DFT results

Ti3Te5Se [P31m] by r²SCAN+D3(BJ) -> D_calc 6.047 g/cm3, average nearest-neighbor distance 2.662 Å, a-axis lattice constant 6.477 Å, c-axis length 6.504 Å, mean separation ⟨d⟩ between tellurium and its 3 closest neighbors 2.761 Å, mean separation ⟨d⟩ between selenium and its 3 closest neighbors 2.546 Å
CsInSe2 [I-4m2] by HSE06 hybrid DFT -> D_calc 5.042 g/cm3, average nearest-neighbor distance 2.891 Å, a-axis lattice constant 4.167 Å, c-axis length 15.39 Å, mean distance d_avg of the 2 nearest atoms from the Se site 2.616 Å
ScSO [Cm] by r2SCAN meta-GGA -> D_calc 3.326 g/cm3, average nearest-neighbor distance 2.010 Å, mean nearest-neighbor distance dNN(O) 1.874 Å, mean nearest-neighbor distance dNN(S) 2.116 Å
AgCuSc2S4 [I-42m] by r2SCAN meta-GGA -> D_calc 3.619 g/cm3, average nearest-neighbor distance 2.378 Å, a-axis lattice constant 5.763 Å, c-axis length 10.76 Å, mean separation ⟨d⟩ between scandium and its 4 closest neighbors 2.455 Å